First-principles data

PBEsol on r2SCAN geometries predicts that Al diffusion via vacancies in Ti3SiC2 in P63/mmc, hexagonal (on Si's site, paired with a vacancy of Si) (remark: not checked against measurements; activation energies built on it missed their lab check) has a migration barrier within the (001) plane of 1.06 eV and an E_saddle,max (solute hops) − E_min (solute–vacancy pair) of 1.06 eV.

GGA-PBEsol predicts that V_Si on the Si-terminated (011) surface of MnP-type IrSi (ideal cut, lowest-energy termination) (remark: the same calculation in r2SCAN missed its lab check on pure metals' adatoms; the perfect crystal would probably distort at 0 K; the crystal distorts easily, so it may depend on the cell) has an Em (⊥ [100]) of 1.57 eV.

r²SCAN predicts that a Ti_i center in Ti5Si3 in P63/mcm, hexagonal (remark: this method missed its lab check on diffusion in compounds; its lowest form is Ti on Si's site plus Si interstitial; uses lower magnetic states in which it wasn't relaxed) has a migration energy along the c axis of 0.57 eV, a Q∥c (formation plus migration), stoichiometric crystal at 300 °C of 3.32 eV and a migration energy along c, referenced to the lowest-energy metastable state on the migration path of 0.37 eV.

GGA-PBEsol predicts that an adatom of silicon on the Si-terminated (10-11) facet of NbSi2 (C40) (ideal cut) (remark: the same calculation in r2SCAN missed its lab check on pure metals' adatoms; its lowest form is Si vacancy plus 2 × Si adatom; a lower path may exist; may depend on the cell's size; may not be converged with the cell's size; uses lower magnetic states in which it wasn't relaxed; another, rearranged cut of this plane is lower; this ideal face wouldn't be stable in equilibrium) has a migration energy barrier in the [010] direction of 0.56 eV, a migration energy barrier Em along [010] with respect to the path's lowest metastable configuration of 0.39 eV, an Em (⊥ [010]) of 0.81 eV, a migration barrier across [010] relative to the lowest metastable state on the path of 0.59 eV and a transition-state energy relative to the unreconstructed defect for migration perpendicular to [010] of 0.63 eV.